With r2SCAN, we obtain for an O atom (bonded to 2 In and 2 Zn; 2.64 Å from the defect) at an O vacancy holding two H (charge 0; as two H on metals; the missing O was bonded to 3 In and 1 Zn; nearest metals Zn at 1.9 Å, In at 2.1 Å, In at 2.2 Å, In at 2.7 Å and Zn at 3.2 Å) in amorphous In-Zn oxide (In:Zn = 1:1) (remark: not checked against measurements; a learned potential made the glass; with the core hole its sign may differ) a ΔEB(O 1s, initial state) with respect to the pristine-film O average of -0.03 eV and a defect-induced initial-state shift in the O 1s binding energy of the same atom of -0.04 eV.

With r2SCAN, we obtain for an O atom (bonded to 4 In; 3.40 Å from the defect) at an O vacancy (charge 0; the missing O was bonded to 3 In; nearest metals In at 1.8 Å, In at 2.2 Å, In at 2.3 Å, In at 2.8 Å and Ga at 3.8 Å) in amorphous ternary oxide containing indium and gallium in a mole ratio of 3 to 1 (remark: not checked against measurements; a learned potential made the glass; with the core hole its sign may differ) a ΔEB(O 1s, initial state) with respect to the pristine-film O average of 0.19 eV and a defect-induced initial-state shift in the O 1s binding energy of the same atom of 0.08 eV.

Calculations on an O atom (bonded to 2 In and 1 Ga; 3.86 Å from the defect) at interstitial H (charge +1; as a hydroxyl; nearest metals In at 2.3 Å, Ga at 2.4 Å, In at 2.5 Å, Ga at 2.6 Å and Ga at 2.9 Å) in a-InGaZnO4 with r2SCAN (remark: not checked against measurements; a learned potential made the glass; without the cell's charged background, about 0.2 eV higher per unit of positive charge; with the core hole its sign may differ) yield a ΔEB(O 1s, initial state) with respect to the pristine-film O average of -0.03 eV and a defect-induced initial-state shift in the O 1s binding energy of the same atom of 0.12 eV.

Calculations on an O atom (bonded to 2 In and 2 Zn; 3.45 Å from the defect) at an O vacancy holding one H (charge -1; as H on metal; the missing O was bonded to 1 Ga and 2 Zn; nearest metals In at 1.6 Å, In at 1.8 Å, Zn at 1.9 Å, Zn at 3.5 Å and In at 3.6 Å) in amorphous In-Ga-Zn oxide (In:Ga:Zn = 5:1:3) with r2SCAN (remark: not checked against measurements; a learned potential made the glass; it may ionize in a larger cell; metals trap two of the electrons, and in HSE06 such forms are almost never as stable as charge +1; without the cell's charged background, about 0.2 eV higher per unit of positive charge; with the core hole its sign may differ) yield a ΔEB(O 1s, initial state) with respect to the pristine-film O average of -0.38 eV and a defect-induced initial-state shift in the O 1s binding energy of the same atom of -0.73 eV.

Calculations on an O atom (bonded to 4 Zn; 3.85 Å from the defect) at interstitial H (charge +1; as a hydroxyl; nearest metals Zn at 2.3 Å, In at 2.7 Å, Zn at 2.7 Å, Zn at 2.8 Å and In at 2.8 Å) in amorphous ternary oxide containing indium and zinc in a mole ratio of 1 to 3 with r2SCAN (remark: not checked against measurements; a learned potential made the glass; without the cell's charged background, about 0.2 eV higher per unit of positive charge; with the core hole its sign may differ) yield a ΔEB(O 1s, initial state) with respect to the pristine-film O average of 0.14 eV and a defect-induced initial-state shift in the O 1s binding energy of the same atom of 0.12 eV.

Calculations on an O atom (bonded to 2 In and 2 Zn; 3.66 Å from the defect) at an O vacancy holding one H (charge +1; as H on metal; the missing O was bonded to 1 In and 3 Zn; nearest metals Zn at 1.6 Å, Zn at 2.3 Å, In at 2.3 Å, Zn at 2.9 Å and Zn at 3.6 Å) in amorphous In-Zn oxide (In:Zn = 1:2) with r2SCAN (remark: not checked against measurements; a learned potential made the glass; includes a lasting rearrangement of the glass; without the cell's charged background, about 0.2 eV higher per unit of positive charge; with the core hole its sign may differ) yield a ΔEB(O 1s, initial state) with respect to the pristine-film O average of -0.44 eV and a defect-induced initial-state shift in the O 1s binding energy of the same atom of -0.16 eV.

Calculations on an O atom (neighbours Ga at 1.85 Å (which has 4 O), Ga at 1.88 Å (4 O), In at 2.12 Å (5 O); 2.57 Å from the defect) at an O vacancy (charge 0; the missing O was bonded to 1 In, 1 Ga and 1 Zn; nearest metals Zn at 1.5 Å, Ga at 1.6 Å, In at 2.5 Å, Ga at 3.1 Å and Ga at 3.1 Å) in amorphous indium gallium zinc oxide with an atomic ratio of In:Ga:Zn = 1:3:2 with r2SCAN (remark: not checked against measurements; a learned potential made the glass; with the core hole its sign may differ) yield a ΔEB(O 1s, initial state) with respect to the pristine-film O average of 0.65 eV and a defect-induced initial-state shift in the O 1s binding energy of the same atom of 0.38 eV.

Calculations on an O atom (bonded to 3 In and 1 Ga; 3.68 Å from the defect) at an O vacancy (charge +2; the missing O was bonded to 2 In and 1 Ga; nearest metals In at 2.0 Å, In at 2.2 Å, Ga at 2.3 Å, In at 3.6 Å and Zn at 3.8 Å) in amorphous indium gallium zinc oxide with an atomic ratio of In:Ga:Zn = 10:1:1 with r2SCAN (remark: not checked against measurements; a learned potential made the glass; includes a lasting rearrangement of the glass; without the cell's charged background, about 0.2 eV higher per unit of positive charge; with the core hole its sign may differ) yield a ΔEB(O 1s, initial state) with respect to the pristine-film O average of 0.22 eV and a defect-induced initial-state shift in the O 1s binding energy of the same atom of 0.07 eV.

With r2SCAN, we obtain for an O atom (bonded to 1 In, 1 Ga and 1 Zn; to 1 In, 1 Ga and 2 Zn without the defect; 2.87 Å from the defect) at an O vacancy holding two H (charge +2; as one H on metal and a hydroxyl; the missing O was bonded to 1 In and 3 Zn; nearest metals Zn at 1.9 Å, Zn at 2.0 Å, Zn at 2.4 Å, In at 2.6 Å and Ga at 3.1 Å) in amorphous indium gallium zinc oxide with an atomic ratio of In:Ga:Zn = 1:1:4 (remark: not checked against measurements; a learned potential made the glass; without the cell's charged background, about 0.2 eV higher per unit of positive charge; with the core hole its sign may differ) a ΔEB(O 1s, initial state) with respect to the pristine-film O average of -0.13 eV and a defect-induced initial-state shift in the O 1s binding energy of the same atom of -0.36 eV.

With r2SCAN, we obtain for an O atom (bonded to 1 Ga and 2 Zn; 2.15 Å from the defect) at interstitial H (charge -1; as a hydroxyl; nearest metals Zn at 2.3 Å, Zn at 2.4 Å, In at 2.5 Å, Zn at 2.8 Å and Zn at 3.1 Å) in amorphous indium gallium zinc oxide with an atomic ratio of In:Ga:Zn = 1:1:2 (remark: not checked against measurements; a learned potential made the glass; metals trap two of the electrons, and in HSE06 such forms are almost never as stable as charge +1; without the cell's charged background, about 0.2 eV higher per unit of positive charge; with the core hole its sign may differ) a ΔEB(O 1s, initial state) with respect to the pristine-film O average of -0.26 eV and a defect-induced initial-state shift in the O 1s binding energy of the same atom of 0.03 eV.

With r2SCAN, we obtain for an O atom (neighbours Ga at 1.82 Å (which has 4 O), In at 2.06 Å (4 O), In at 2.24 Å (5 O); 3.21 Å from the defect) at an O vacancy (charge +2; the missing O was bonded to 2 Ga and 1 Zn; nearest metals Zn at 2.1 Å, Ga at 2.7 Å, Ga at 2.9 Å, Ga at 3.3 Å and Ga at 3.3 Å) in amorphous indium gallium zinc oxide with an atomic ratio of In:Ga:Zn = 1:2:1 (remark: not checked against measurements; a learned potential made the glass; includes a lasting rearrangement of the glass; without the cell's charged background, about 0.2 eV higher per unit of positive charge; with the core hole its sign may differ) a ΔEB(O 1s, initial state) with respect to the pristine-film O average of -0.48 eV and a defect-induced initial-state shift in the O 1s binding energy of the same atom of -0.66 eV.

Calculations on an O atom (bonded to 2 In, 1 Ga and 1 Zn; 2.96 Å from the defect) at an O vacancy holding two H (charge +2; as one H on metal and a hydroxyl; the missing O was bonded to 4 In; nearest metals In at 2.0 Å, In at 2.2 Å, In at 2.3 Å, In at 2.5 Å and Ga at 3.5 Å) in amorphous indium gallium zinc oxide with an atomic ratio of In:Ga:Zn = 3:1:2 with r2SCAN (remark: not checked against measurements; a learned potential made the glass; includes a lasting rearrangement of the glass; without the cell's charged background, about 0.2 eV higher per unit of positive charge; with the core hole its sign may differ) yield a ΔEB(O 1s, initial state) with respect to the pristine-film O average of 0.33 eV and a defect-induced initial-state shift in the O 1s binding energy of the same atom of 0.09 eV.

Calculations on an O atom (bonded to 2 In and 1 Zn; to 2 In and 2 Zn without the defect; 2.73 Å from the defect) at an O vacancy (charge 0; the missing O was bonded to 3 In; nearest metals In at 1.5 Å, In at 2.1 Å, In at 2.5 Å, Zn at 2.8 Å and Zn at 3.3 Å) in amorphous indium gallium zinc oxide with an atomic ratio of In:Ga:Zn = 4:2:3 with r2SCAN (remark: not checked against measurements; a learned potential made the glass; with the core hole its sign may differ) yield a ΔEB(O 1s, initial state) with respect to the pristine-film O average of 0.07 eV and a defect-induced initial-state shift in the O 1s binding energy of the same atom of 0.15 eV.

Calculations on an O atom (bonded to 1 In, 1 Ga and 1 Zn; to 2 In, 1 Ga and 1 Zn without the defect; 3.35 Å from the defect) at interstitial H (charge -1; as H on metal; nearest metals In at 1.7 Å, Zn at 2.8 Å, In at 3.1 Å, Ga at 3.2 Å and Ga at 3.2 Å) in amorphous In-Ga-Zn oxide (In:Ga:Zn = 3:2:1) with r2SCAN (remark: not checked against measurements; a learned potential made the glass; usually not the lowest form at this charge; without the cell's charged background, about 0.2 eV higher per unit of positive charge; with the core hole its sign may differ) yield a ΔEB(O 1s, initial state) with respect to the pristine-film O average of 0.14 eV and a defect-induced initial-state shift in the O 1s binding energy of the same atom of -0.33 eV.

Calculations on an O atom (bonded to 1 In and 2 Ga; 2.57 Å from the defect) at interstitial H (charge -1; as a hydroxyl; nearest metals Ga at 2.4 Å, Ga at 2.5 Å, Ga at 2.5 Å, Ga at 2.8 Å and In at 2.9 Å) in amorphous ternary oxide containing indium and gallium in a mole ratio of 1 to 1 with r2SCAN (remark: not checked against measurements; a learned potential made the glass; it may ionize in a larger cell; metals trap two of the electrons, and in HSE06 such forms are almost never as stable as charge +1; includes a lasting rearrangement of the glass; without the cell's charged background, about 0.2 eV higher per unit of positive charge; with the core hole its sign may differ) yield a ΔEB(O 1s, initial state) with respect to the pristine-film O average of -0.27 eV and a defect-induced initial-state shift in the O 1s binding energy of the same atom of -0.44 eV.

Calculations on an O atom (bonded to 2 In and 1 Zn; 3.52 Å from the defect) at interstitial H (charge -1; as H on metal; nearest metals Ga at 1.6 Å, Zn at 2.1 Å, In at 2.7 Å, Zn at 3.2 Å and Ga at 3.3 Å) in amorphous In-Ga-Zn oxide (In:Ga:Zn = 1:3:6) with r2SCAN (remark: not checked against measurements; a learned potential made the glass; usually not the lowest form at this charge; includes a lasting rearrangement of the glass; without the cell's charged background, about 0.2 eV higher per unit of positive charge; with the core hole its sign may differ) yield a ΔEB(O 1s, initial state) with respect to the pristine-film O average of -0.54 eV and a defect-induced initial-state shift in the O 1s binding energy of the same atom of -0.33 eV.